Calculated properties

Ta in Im-3m, large monolayer island on the (110) surface, unreconstructed, Wulff shape at 0 K from the step along [1-10], the step along [1-11] and the step along [001] / RPBE on rescaled PBEsol geometries (remark: the same calculation in r2SCAN+rVV10 missed its lab check) / island aspect ratio (maximum width/minimum width): 1.51 / total length of steps along [1-10], normalized to the island perimeter: 14 % / total length of steps along [1-11], normalized to the island perimeter: 40 % / total length of steps along [001], normalized to the island perimeter: 46 %
W in Im-3m, large monolayer island on the (110) surface, unreconstructed, Wulff shape at 0 K from the step along [1-10], the step along [1-11] and the step along [001] / RPBE on rescaled PBEsol geometries (remark: the same calculation in r2SCAN+rVV10 missed its lab check) / island aspect ratio (maximum width/minimum width): 1.50 / total length of steps along [1-10], normalized to the island perimeter: 5 % / total length of steps along [1-11], normalized to the island perimeter: 86 % / total length of steps along [001], normalized to the island perimeter: 9 %
NiAl in Pm-3m, large monolayer island on the (110) surface, unreconstructed, Wulff shape at 0 K from the step along [1-10], the step along [1-11] and the step along [001] / LDA on rescaled PBEsol geometries (remark: the same calculation in r2SCAN+rVV10 missed its lab check) / island aspect ratio (maximum width/minimum width): 1.53 / total length of steps along [1-10], normalized to the island perimeter: 45 % / total length of steps along [1-11], normalized to the island perimeter: 1 % / total length of steps along [001], normalized to the island perimeter: 53 %
RuAl in No. 221, large monolayer island on the Al-ended (100) surface, unreconstructed, Wulff construction at 0 K using steps along [010] and [011] / LDA on rescaled PBEsol geometries (remark: the same calculation in r2SCAN+rVV10 missed its lab check) / island aspect ratio (maximum width/minimum width): 1.10 / total length of steps along [010], normalized to the island perimeter: 46 % / total length of steps along [011], normalized to the island perimeter: 54 %